Computed values

At the PET-MAD-S 1.6 (machine-learned potential) level, the titanium platinum selenide TiPtSe4 (P2/m) (remark: doubtful: it includes the strain energy of another functional's geometry) shows a formation energy from the elements of -0.79 eV/atom.

According to GGA-PBEsol, the hafnium titanium tungsten oxide Hf2TiWO8 (Pmmm) ([100] axis strained uniaxially by +1.6%) has a density of states N(E) averaged over approximately E_F ± 0.4 eV of 0.383 states/eV per atom, an electron spin polarization in an energy window around E_F of 24.69 %, a maximum site-projected spin moment of 0.625 μ_B, an E_strained − E_unstrained of 2.959 meV per atom and a uniaxial stress (tension positive) of 5.173 GPa.

At the HSE06 level, ordered MnHf0.5Ti0.5O3 (R3) (+1% (0001) biaxial strain) shows a net spin moment of 0.00 Bohr magnetons per atom.

According to HSE06@PBE, Sn2GeSiO8 (P2/m) (+2.25% biaxial strain in the (001) plane, other dimensions held) has a theoretical smallest direct gap of 2.330 eV.

According to GGA-PBE, Li2TiWO6 (R3) (-1.2% uniaxial strain along [0001]) has a lattice constant a of 5.125 Å, a c of 13.55 Å, a mass per unit volume of 5.521 g/cm^3, an average nearest-neighbor distance of 1.892 Å, a shortest O–neighbor distance in the first coordination shell of 1.844 Å and a longest O bond length in the first coordination shell of 2.275 Å.

According to GGA-PBEsol, the In-Ni compound InNi3 (I4/mmm) has a ρλ figure of merit for c-axis transport of 6.812 10⁻¹⁶ Ω m².

At the PBE+D3(BJ) level, AlBNAs (P-6m2) (in the unit cell of AlBNP) shows an average nearest-neighbor distance of 1.826 Å and a ⟨d_NN⟩ (As site, 3-fold coordination) of 1.826 Å.

At the GGA-PBEsol level, the strontium hafnium oxide SrHfO3 (P4mm) shows a m_e* of 0.56 m_0.

Experimentally, La2O3 (P-3m1) has a band gap of 6.0 eV. According to GW (G0W0 from PBE), A-type La2O3 has a theoretical band gap of 5.46 eV.

At the GFN1-xTB (tight binding) level, Al4NP2As (Amm2) (pressurized to 8 GPa) shows a volume of 17.5 Å^3/atom.

Experiment gives unstrained Ta2O5 (phase not stated) a band gap of 4.2 eV (300 K). According to WC, the tantalum oxide Ta2O5 (Pmmn) (+2.4% (001) biaxial strain) has a theoretical band gap of 1.94 eV.

According to SevenNet-l3i5 (machine-learned potential), HfRu2IrO8 (P2/m) has a modulus of rigidity (Hill average) of 82.97 GPa and an E_VRH of 224.2 GPa.

According to GGA-PBEsol, HfCdSi2O7 (C2) (-0.8% (100) biaxial strain) has a volume of 12.1 Å^3/atom.

According to PBE+D3(BJ), ordered Ti0.5Zr0.5S2 (P-6m2) (in the unit cell of TiMoS4) has a theoretical band gap of 0.00 eV.

According to GGA-PBEsol, ordered GaTe0.25Se0.25S0.5 (Fmm2) has a mass per unit volume of 5.043 g/cm^3, an average nearest-neighbor distance of 2.549 Å, a lattice constant a of 6.197 Å, a b of 10.70 Å, a c of 10.91 Å and an average distance from the Ga site to the atoms in its nearest-neighbour shell of 2.980 Å.

At the LAK level, GeTiO4 (P321) shows a theoretical smallest direct gap of 4.511 eV.

At the r2SCAN+rVV10 level, a 2D sheet of ordered TiNCl0.75Br0.25 (remark: doubtful) shows an electron affinity of 5.90 eV.

At the revPBE level, c-ZrO2 shows a directionally averaged hole effective mass (harmonic mean) of 0.717 m_0.

According to SevenNet-0 (machine-learned potential), CuGaO2 (P3m1) has a formation energy from the elements of -1.08 eV/atom.

In the lab, SiC (F-43m) shows a = 4.359 Å (cubic, 300 K) and a density of 3.18 g/cm³ (β, 298 K, whisker). According to LDA, 3C-SiC (F-43m) has a lattice constant a of 4.328 Å, a mass per unit volume of 3.285 g/cm^3, an average nearest-neighbor distance of 1.874 Å, a shortest Si–neighbor distance in the first coordination shell of 1.874 Å and a longest Si bond length in the first coordination shell of 1.874 Å.

According to GGA-PBE, CSiO4 (F222) (remark: doubtful) has a directionally averaged hole effective mass (harmonic mean) of 4.325 m_0.

At the LDA level, NiFePBr (P3m1) shows a net spin moment of 0.06 Bohr magnetons per atom.

At the rev-vdW-DF2 level, D019 GaTi3 ([11-20] axis strained uniaxially by -0.75%) shows an E_strained − E_unstrained of 0.222 meV per atom and a uniaxial stress (tension positive) of -0.788 GPa.

According to GGA-PBEsol, MgSiP2 (I-42d) (on the lattice of MgSiAs2) has a static relative permittivity of 12.6.